formula & space group & system & theory & remark & result \\
\hline
a-InZnO (In:Zn = 2:1) & - & O atom (bonded to 2 In and 1 Zn; 3.02 Å from the defect) at interstitial H (charge -1; as H on metal; nearest metals Zn at 1.7 Å, In at 2.1 Å, In at 3.0 Å, Zn at 3.3 Å and In at 3.9 Å) & r²SCAN & such values missed their lab check; a learned potential made the glass; usually not the lowest form at this charge & ¹⁷O quadrupolar coupling constant C_Q 5.15 MHz; EFG asymmetry parameter η 0.61 \\
LuPdGe & Imm2 & after r2SCAN structural relaxation, unit cell with a < c < b & GGA-PBEsol & - & average Fermi velocity 4.67 ×10⁵ m/s \\
anatase titanium dioxide & - & Pdᵢ, at the global minimum of its migration energy profile & r²SCAN & not checked against measurements & lowest principal value of the defect elastic dipole, q = +2, Fermi energy at the valence-band maximum (expansion positive) 10.5 eV; intermediate principal double-force moment of the defect (elastic dipole, positive = expansive), charge +2, Fermi level at the top of the valence band 14.2 eV; largest principal elastic dipole component, q = +2, Fermi level referenced to and set at the VBM (positive sign for lattice dilation) 14.2 eV \\
HfO2 & Pca21 & F on O's site next to N on O's site, charge +1, spin 1/2, on the O site with 3 Hf at a mean 2.10 Å and the O site with 3 Hf at a mean 2.10 Å, about C1 symmetry, nucleus: O with 3 Hf at 2.03 to 2.15 Å, 2.81 Å from the atom with the most spin & HSE & the electron may be partly the host's own & site-projected net spin of p character (PAW sphere) 0.019 electrons \\
the reaction Si2H6* + F* → SiH3SiH2* + HF* on Si-terminated PtSi(011) (axes b < a < c) precovered with 5.1 F per nm² & - & 1.58 nm² cell & rev-vdW-DF2 & this method missed its lab check on clean surfaces' barriers; the surface itself rearranges; only an estimate, as no saddle converged; the clean surface's value is doubtful & transition-state destabilization relative to the clean surface, both energies referenced to the gas (positive = less stable) 1.51 eV \\
amorphous In-Ga-Zn-O (In:Ga:Zn = 2:3:1) & - & O atom (bonded to 2 In and 1 Ga; 2.78 Å from the defect) at an O vacancy holding two H (charge +2; as one H on metal and a hydroxyl; the missing O was bonded to 1 In, 2 Ga and 1 Zn; nearest metals Ga at 1.8 Å, Ga at 2.3 Å, In at 2.4 Å, Zn at 2.8 Å and Ga at 3.4 Å) & LAK on r²SCAN geometries & such values missed their lab check; a learned potential made the glass & ¹⁷O quadrupolar coupling constant C_Q 4.37 MHz \\
CdTe (F-43m) with Cl replacing 3.12% of the Te atoms (4.5×10²⁰ cm⁻³) & - & neutral dopants in a periodic supercell, lattice constants fixed at the undoped r2SCAN+rVV10 values, without SOC & TASK on r²SCAN geometries & the same calculation in HSE06 missed its lab check; the sampled k-points may miss some valleys & electron conductivity effective mass 0.408 mₑ; unscreened plasma frequency 1.24 eV \\
cubic diamond (carbon) & - & Be_C, charge +1, spin 3/2, about Td symmetry, nucleus: C with 3 C at 1.51 Å and 1 Be at 1.70 Å, 1.7 Å from the atom with the most spin, mean of 4 alike & PBEsol on HSE06 geometries & - & carbon-13 contact hyperfine coupling 9.46 MHz; dipolar ¹³C hyperfine coupling constant T (A∥ = a_iso + 2T) 8.79 MHz; local spin population from Voronoi analysis 0.225 electrons \\